compound & case & method & remark & O-H bond distance [Å] & O-Si bond distance [Å] & interatomic distance of the O-La bond (substrate to adsorbate) [Å] & hydrogen-bond distance from the donated H to the O acceptor [Å] \\
\hline
α-cristobalite SiO$_{2}$ (101) with silanol number α$_{OH}$ = 4.9 nm⁻² (single silanols) & surface O atom (bonded to H and Si, and to La of the adsorbate; donating an H bond to O; 0.4 Å below the adsorbate-free surface's top heavy atom) beside the adsorbed product of the step La-O-H* + HfCl4 → La-O-HfCl3* + HCl (earlier: LaCp3 binds at O-H and loses Cp as CpH, then H2O replaces the grafted group's Cp with OH, releasing CpH (twice)), adsorption density 0.61 nm⁻² & r2SCAN+rVV10 & the product may have lower forms & 1.00 & 1.62 & 2.79 & 1.71 \\